Crystal; Symmetry; Method; Result
Ba2Rh3PdSn4; P-4m2; r2SCAN meta-GGA; resistivity–mean free path product along the worst axis 51.8 ×10⁻¹⁶ Ω m²
Rh3NbHf4; Pmmm, no. 47; r2SCAN meta-GGA; resistivity–mean free path product along the worst axis 26.1 ×10⁻¹⁶ Ω m²
SnIr5Sc6; Immm, no. 71; r2SCAN meta-GGA; resistivity–mean free path product along the worst axis 23.5 ×10⁻¹⁶ Ω m²
Sb3O2S2; C2/m; r2SCAN+rVV10; resistivity–mean free path product along the worst axis 64.0 ×10⁻¹⁶ Ω m²
Zr4MnNiP2; Pm; r2SCAN meta-GGA; resistivity–mean free path product along the worst axis 69.9 ×10⁻¹⁶ Ω m²
Pd4Ca3Sr3; Amm2, no. 38; r2SCAN meta-GGA; resistivity–mean free path product along the worst axis 66.8 ×10⁻¹⁶ Ω m²
AlZnCu2Sr2; Ibam, no. 72; r2SCAN meta-GGA; resistivity–mean free path product along the worst axis 34.5 ×10⁻¹⁶ Ω m²
Pd2Y2Si; C2/c, no. 15; r2SCAN meta-GGA; resistivity–mean free path product along the worst axis 40.2 ×10⁻¹⁶ Ω m²
Pt2Rh; P-3m1, no. 164; r2SCAN meta-GGA; resistivity–mean free path product along the worst axis 10.4 ×10⁻¹⁶ Ω m²
Ga3Au2IrZrHf2; Amm2, no. 38; r2SCAN meta-GGA; resistivity–mean free path product along the worst axis 63.4 ×10⁻¹⁶ Ω m²
AcSrK2O4; P2/m, no. 10; r2SCAN meta-GGA; "resistivity–mean free path product along the worst axis 204 ×10⁻¹⁶ Ω m²; degree of transport spin polarisation -99 %"
AuPd3Sr2As4; P-4m2, no. 115; r2SCAN meta-GGA; resistivity–mean free path product along the worst axis 38.1 ×10⁻¹⁶ Ω m²
In3Te; Imm2, no. 44; r2SCAN+rVV10; resistivity–mean free path product along the worst axis 25.3 ×10⁻¹⁶ Ω m²
La6SbAs3Te2; C2/m, no. 12; r2SCAN+rVV10; resistivity–mean free path product along the worst axis 30.1 ×10⁻¹⁶ Ω m²
Fe5Co; C2/m; r2SCAN meta-GGA; "resistivity–mean free path product along the worst axis 11.4 ×10⁻¹⁶ Ω m²; degree of transport spin polarisation 58 %"
PdRhSrGe2; I-4m2, no. 119; r2SCAN meta-GGA; resistivity–mean free path product along the worst axis 20.1 ×10⁻¹⁶ Ω m²
Au6Cu5Sc; Cmmm, no. 65; r2SCAN meta-GGA; resistivity–mean free path product along the worst axis 12.7 ×10⁻¹⁶ Ω m²
PtSr3I3; P21/m, no. 11; r2SCAN+rVV10; "resistivity–mean free path product along the worst axis 433 ×10⁻¹⁶ Ω m²; degree of transport spin polarisation 7 %"
Pt6PdNi5; Immm, no. 71; r2SCAN meta-GGA; "resistivity–mean free path product along the worst axis 9.33 ×10⁻¹⁶ Ω m²; degree of transport spin polarisation 29 %"
Sn2CuCoZr2; P3m1, no. 156; r2SCAN meta-GGA; resistivity–mean free path product along the worst axis 436 ×10⁻¹⁶ Ω m²
Cu2MgSr8; C2/m, no. 12; r2SCAN meta-GGA; resistivity–mean free path product along the worst axis 45.1 ×10⁻¹⁶ Ω m²
MnNbTa4; P4/mmm, no. 123; r2SCAN meta-GGA; resistivity–mean free path product along the worst axis 19.7 ×10⁻¹⁶ Ω m²
Pt9Cr2Mo; P4/mmm, no. 123; r2SCAN meta-GGA; "resistivity–mean free path product along the worst axis 15.4 ×10⁻¹⁶ Ω m²; degree of transport spin polarisation 26 %"
Sc6FeSn2; P-62m; r2SCAN meta-GGA; "resistivity–mean free path product along the worst axis 163 ×10⁻¹⁶ Ω m²; degree of transport spin polarisation -36 %"
Y2GaSn; Amm2; r2SCAN meta-GGA; resistivity–mean free path product along the worst axis 52.1 ×10⁻¹⁶ Ω m²
Zn4Ir; C2/c, no. 15; r2SCAN meta-GGA; resistivity–mean free path product along the worst axis 20.6 ×10⁻¹⁶ Ω m²
Ir4Rh2Fe3; C2/m, no. 12; r2SCAN meta-GGA; resistivity–mean free path product along the worst axis 25.3 ×10⁻¹⁶ Ω m²
Ga4Pt4Ba3; Cmcm, no. 63; r2SCAN meta-GGA; resistivity–mean free path product along the worst axis 37.9 ×10⁻¹⁶ Ω m²
NiTi6Ge2; P-62m, no. 189; r2SCAN meta-GGA; resistivity–mean free path product along the worst axis 50.0 ×10⁻¹⁶ Ω m²
FeRhIrPt; Pmmm; r2SCAN meta-GGA; resistivity–mean free path product along the worst axis 10.7 ×10⁻¹⁶ Ω m²
Mn2CaB6; Immm, no. 71; r2SCAN meta-GGA; resistivity–mean free path product along the worst axis 34.5 ×10⁻¹⁶ Ω m²
Sn2Cu2Y; P21/m, no. 11; r2SCAN meta-GGA; resistivity–mean free path product along the worst axis 22.2 ×10⁻¹⁶ Ω m²